## CsAuO<sub>2</sub> [I-42d]
DD-r2SCANH with spin-orbit coupling results
minimum direct energy gap less the fundamental gap with the dielectric-dependent hybrid DD-r²SCANH: 0.00 eV

## Sc3SeI7 [P3m1]
DD-r2SCANH with spin-orbit coupling results
minimum direct energy gap less the fundamental gap with the dielectric-dependent hybrid DD-r²SCANH: 0.01 eV

## Zn<sub>4</sub>Si<sub>2</sub>O<sub>7</sub>(OH)<sub>2</sub>·H<sub>2</sub>O [Imm2]
DD-r2SCANH with spin-orbit coupling results
minimum direct energy gap less the fundamental gap with the dielectric-dependent hybrid DD-r²SCANH: 0.25 eV

## Sr3CeS7 [Imm2]
DD-r2SCANH with spin-orbit coupling results
minimum direct energy gap less the fundamental gap with the dielectric-dependent hybrid DD-r²SCANH: 0.08 eV

## Li5Tc3O13 [P21]
DD-r2SCANH with spin-orbit coupling results
minimum direct energy gap less the fundamental gap with the dielectric-dependent hybrid DD-r²SCANH: 0.02 eV

## double perovskite NaBa<sub>2</sub>IO<sub>6</sub>
DD-r2SCANH with spin-orbit coupling results
minimum direct energy gap less the fundamental gap with the dielectric-dependent hybrid DD-r²SCANH: 0.00 eV

## cubic elpasolite Cs<sub>2</sub>KYF<sub>6</sub>
DD-r2SCANH with spin-orbit coupling results
minimum direct energy gap less the fundamental gap with the dielectric-dependent hybrid DD-r²SCANH: 0.00 eV

## MgSiO<sub>3</sub> (magnesium metasilicate) [Cc]
DD-r2SCANH results
minimum direct energy gap less the fundamental gap with the dielectric-dependent hybrid DD-r²SCANH: 0.00 eV

## alpha-tellurium dioxide
DD-r2SCANH with spin-orbit coupling results
minimum direct energy gap less the fundamental gap with the dielectric-dependent hybrid DD-r²SCANH: 0.06 eV

## Pb<sub>6</sub>SiO<sub>8</sub> [F-43m]
DD-r2SCANH with spin-orbit coupling results
minimum direct energy gap less the fundamental gap with the dielectric-dependent hybrid DD-r²SCANH: 0.22 eV

## Na<sub>4</sub>VO<sub>4</sub>F [P2<sub>1</sub>]
DD-r2SCANH results
minimum direct energy gap less the fundamental gap with the dielectric-dependent hybrid DD-r²SCANH: 0.09 eV

## Ca2PbO4 [Pbam]
DD-r2SCANH with spin-orbit coupling results
minimum direct energy gap less the fundamental gap with the dielectric-dependent hybrid DD-r²SCANH: 0.28 eV

## chlorargyrite (silver(I) chloride)
DD-r2SCANH with spin-orbit coupling results
minimum direct energy gap less the fundamental gap with the dielectric-dependent hybrid DD-r²SCANH: 2.25 eV

## NaLiS [Pnma]
DD-r2SCANH results
minimum direct energy gap less the fundamental gap with the dielectric-dependent hybrid DD-r²SCANH: 0.00 eV

## SrP<sub>2</sub>O<sub>6</sub> (strontium metaphosphate) [Pc]
DD-r2SCANH with spin-orbit coupling results
minimum direct energy gap less the fundamental gap with the dielectric-dependent hybrid DD-r²SCANH: 0.00 eV

## CaLa<sub>2</sub>TiO<sub>6</sub> [P2<sub>1</sub>/c]
DD-r2SCANH with spin-orbit coupling results
minimum direct energy gap less the fundamental gap with the dielectric-dependent hybrid DD-r²SCANH: 0.05 eV